| Compound | Space group | Case | Functional | Result |
|---|---|---|---|---|
| FeCo3Ni4 intermetallic | R3m, rhombohedral | (11-20) face, 6.1 Å thick | GGA-PBEsol | mean distance to the closest neighbouring atom 2.356 Å; slab thickness between the outermost nuclei 4.929 Å; minimum nearest-neighbour distance 2.310 Å |
| lithium calcium arsenide (LiCaAs) | P4/nmm, tetragonal | (100) face, 10.5 Å thick | HSE | mean distance to the closest neighbouring atom 2.677 Å; slab thickness between the outermost nuclei 10.60 Å; minimum nearest-neighbour distance 2.389 Å |
| In2SeS | P63mc, hexagonal | 2D sheet, 4 ML | r2SCAN+D3(BJ) | mean distance to the closest neighbouring atom 2.583 Å; thickness t measured between outermost atomic centres 29.98 Å; mean spacing of neighbouring layers 8.226 Å |
| barium copper cobalt fluoride (BaCuCoF6) | C2, monoclinic | (100) face, 5.6 Å thick | GGA-PBEsol | mean distance to the closest neighbouring atom 1.959 Å; slab thickness between the outermost nuclei 4.559 Å; minimum nearest-neighbour distance 1.837 Å |